{"compound": "ferroelectric Pca2_1 ZrO2(001) film sandwiched between Re(0001) electrodes under short-circuit conditions", "system": "8 cation planes thick, hcp Re strained to fit the film, abrupt single-domain model, polarization counted from cubic fluorite", "method": "LDA on r²SCAN+rVV10 geometries", "remark": "the same calculation in r2SCAN+rVV10 missed its lab check; the electrode is strained by up to 6.0%; includes any change in the interface's bonding", "change in the electron barrier on polarization switching (pointing away from the electrode minus toward it) [eV]": -0.81}
{"compound": "4H-SiC", "space_group": "P63mc", "system": "B on Si's site next to S on C's site, in its lowest form at each charge", "method": "DD-r²SCAN", "remark": "not checked against measurements", "lowest principal value of the elastic dipole (positive if it expands the crystal) (charge +1, Fermi level at the valence band top) [eV]": -0.3, "middle principal value of the elastic dipole (positive if it expands the crystal) (charge +1, Fermi level at the valence band top) [eV]": 3.7, "highest principal value of the elastic dipole (positive if it expands the crystal) (charge +1, Fermi level at the valence band top) [eV]": 7.3}
{"compound": "amorphous indium-gallium oxide (1:1 In:Ga)", "system": "Ga atom (bonded to 4 O; 2.67 Å from the defect) at an O vacancy with one H 2.6 Å away (charge -1; as H on metal; the missing O was bonded to 2 In and 1 Ga; the metals nearest to the vacant site are Ga at 1.6 Å, In at 1.9 Å, In at 2.0 Å, Ga at 3.6 Å and In at 3.7 Å)", "method": "r2SCAN meta-GGA", "remark": "not checked against measurements; a learned potential made the glass; metals trap two of the electrons, and in HSE06 such forms are almost never as stable as charge +1; without the cell's charged background, about 0.2 eV higher per unit of positive charge; with the core hole its sign may differ", "initial-state Ga 1s binding-energy shift (relative to its element's mean in the defect-free film) [eV]": -0.04, "initial-state Ga 1s binding-energy shift (relative to the same atom without the defect) [eV]": -0.15}
{"compound": "Al- and V-codoped o-HfO2 (Pca2₁), Al at 3.12% and V at 3.12% of the cation sublattice", "system": "stress-free, one quasi-random Hf30AlVO64 cell, lowest unconstrained path found for polarization reversal in 32 formula units", "method": "DFT-LDA", "remark": "not checked against measurements", "switching barrier [meV per formula unit]": 38.5}